Simulation summary

MnSiO3 in C2/c / r²SCAN+U / theoretical bandgap energy 3.2 eV
tetragonal KFeP in P4/nmm, #129 / DFT (r2SCAN) / maximum on-site magnetic moment 2.64 Bohr magnetons / saturation magnetic polarisation J<sub>s</sub> 0.00 T / absolute DOS spin polarization at E<sub>F</sub> 0.0 % / FM stabilisation energy against the most favourable competing order -240.7 meV per magnetic atom
alpha-Fe<sub>2</sub>O<sub>3</sub> / PBE0 / theoretical bandgap energy 4.2 eV; vs lab value: band gap = 2.1 eV (hematite, n-type)
cubic CsInF<sub>3</sub> in Fm-3m, #225 / r²SCAN, on the structure from r²SCAN+rVV10 / electronic contribution to the dielectric constant (r2SCAN) 2.83
orthorhombic Li<sub>2</sub>SnF<sub>6</sub> in Immm, #71 / DFT-PBE / density ρ 2.71 g cm⁻³ / decomposition energy (negative if stable) -116 meV/atom / atomization energy per atom 4.22 eV/atom
orthorhombic MoF<sub>3</sub> in Cmmm, #65 / r²SCAN+U / formation energy per atom -2.7 eV/atom
tetragonal PtSi<sub>2</sub>O<sub>6</sub> in P4<sub>2</sub>/mnm, #136 / r²SCAN+rVV10 / formation energy per atom -2.1 eV/atom
orthorhombic RaMnAs<sub>2</sub> in Pmm2, #25 / DFT (r2SCAN) / formation energy per atom -0.9 eV/atom